Task: estimate the GGA-PBE result for AgCuGa$_{2}$Se$_{4}$ in I-4 (under biaxial strain of -1% in the (001) plane).
Answer: unit-cell parameter a 5.783 Å, lattice parameter c 11.49 Å, ρ$_{calc}$ 5.418 g/cm³, average nearest-neighbor distance 2.472 Å, minimum first-shell distance around Se 2.444 Å and maximum distance from Se to its first-shell neighbors 2.623 Å

Task: estimate the LDA result for Fe$_{3}$Co$_{2}$Pd$_{2}$ in R3m (-2.4% strain applied along the [0001] axis).
Answer: unit-cell parameter a 2.599 Å, lattice parameter c 41.83 Å, ρ$_{calc}$ 10.15 g/cm³, average nearest-neighbor distance 2.433 Å, minimum first-shell distance around Fe 2.346 Å and maximum distance from Fe to its first-shell neighbors 2.599 Å

Q: What does GGA-PBE give for NdCr$_{2}$SiC in Cmcm?
A: The unit-cell parameter a is 3.817 Å, the b is 10.57 Å and the lattice parameter c is 7.314 Å.

Q: What does rVV10 give for hexagonal boron nitride?
A: The unit-cell parameter a is 2.519 Å, the lattice parameter c is 6.655 Å, the ρ$_{calc}$ is 2.253 g/cm³, the average nearest-neighbor distance is 1.454 Å, the minimum first-shell distance around B is 1.454 Å and the maximum distance from B to its first-shell neighbors is 1.454 Å.
Measurements on it find a = 2.5, c = 6.66 Å (hexagonal, 298 K) and a density of 2.25 g/cm³ (graphite-like, crystal specific gravity).

Q: What does PBE+U give for BaVCrO$_{4}$ in Pmmn?
A: The unit-cell parameter a is 6.069 Å, the b is 12.38 Å and the lattice parameter c is 5.302 Å.

Q: What does GGA-PBEsol give for Mn$_{6}$SiSnC$_{2}$ in P4/mmm (under biaxial strain of +2.4% in the (001) plane)?
A: The unit-cell parameter a is 5.492 Å, the lattice parameter c is 3.727 Å, the ρ$_{calc}$ is 7.394 g/cm³, the average nearest-neighbor distance is 2.059 Å, the minimum first-shell distance around Si is 2.615 Å and the maximum distance from Si to its first-shell neighbors is 2.746 Å.

Q: What does r²SCAN give for yttrium niobate in P2$_{1}$/c (under biaxial strain of +1.2% in the (001) plane)?
A: The unit-cell parameter a is 5.906 Å, the b is 5.030 Å, the lattice parameter c is 5.744 Å, the ρ$_{calc}$ is 5.114 g/cm³, the average nearest-neighbor distance is 2.016 Å and the minimum first-shell distance around Y is 2.232 Å.
Experiment gives unstrained YNbO4 (C2/c) a density of 5.52 g/cm³.

Q: What does GGA-PBE give for CoPtNi$_{6}$Si$_{4}$ in Pm (+1.6% strain applied along the [010] axis)?
A: The unit-cell parameter a is 5.094 Å, the b is 3.780 Å, the lattice parameter c is 7.206 Å, the ρ$_{calc}$ is 8.598 g/cm³, the average nearest-neighbor distance is 2.330 Å and the minimum first-shell distance around Co is 2.312 Å.